Simulation summary

Calculations on the step in which adsorbed CH3CC(O)CCHCHC and adsorbed O react to give adsorbed CH2CC(O)CCHCHC and adsorbed OH on Ir(111) with rev-vdW-DF2 (remark: not checked against measurements) yield a reaction energy at infinite separation of the adsorbed species of 0.02 eV.

Calculations on NH2* dissociation to NH* + H* over the Ru/Si-terminated CsCl-type RuSi(110) slab with r2SCAN+rVV10//rev-vdW-DF2 (remark: not checked against measurements) yield a reaction energy at infinite separation of the adsorbed species of -0.07 eV.

Calculations on the reaction Ru(EtCp)2 → C14H17Ru* + H* (by C-H scission; Ru(EtCp)2 = bis(ethylcyclopentadienyl)ruthenium) on bare Mo(110) (1.12 nm² cell) with rev-vdW-DF2//r2SCAN+rVV10 (remark: not checked against measurements) yield an adsorbed-product state energy with respect to the isolated reactants (with annealing of the surface) of -3.87 eV.

With r2SCAN+rVV10//rev-vdW-DF2, we obtain for CH3I* → CH3* + I* on the Al-terminated Al3Ta(110) surface (remark: not checked against measurements) a reaction energy at infinite separation of the adsorbed species of -1.65 eV.

Calculations on the elementary step C2H5* + * → CH3* + CH2* on Rh(111) with RPBE//rev-vdW-DF2 (remark: not checked against measurements) yield a reaction energy at infinite separation of the adsorbed species of 0.40 eV.

With HSE06-D3(BJ)//r2SCAN+rVV10, we obtain for the reaction O-ZrCl3* + H → O-ZrCl2* + HCl (ligand's removal by a hydrogen atom; following O-H* + ZrCl4 → O-ZrCl3* + HCl; the grafted Zr is bonded to one O and one OH of the surface) on α-cristobalite SiO2(101) with 4.9 single silanols per nm² (1.63 nm² cell) (remark: not checked against measurements) a net energy change from isolated reactants to isolated products of 0.32 eV, a net energy change for adsorption plus surface reaction, starting from separated reactants and excluding product desorption of -0.23 eV and a gaseous product desorption energy of 0.56 eV.

With rev-vdW-DF2, we obtain for NH3* + O* → NH2* + OH* on Ru(0001) (7.9 O/nm² precoverage) (simulation cell of 1.02 nm² in the surface plane) (remark: not checked against measurements) a reaction energy at infinite separation of the adsorbed species of 0.68 eV.

With optB88-vdW//r2SCAN+rVV10, we obtain for the reaction [C5H7O2]* + HfCl4 → Cl* + [C5H7O2]HfCl3* at a full inhibitor layer of acetylacetone (enol) (bound by Hacac → C5H7O2* + ½ H2; 3.4 per nm²) on bare TiN(100) (1.78 nm² cell) (remark: not checked against measurements; other bonds change too) a reaction energy from the separated reactants to the adsorbed products of 0.00 eV.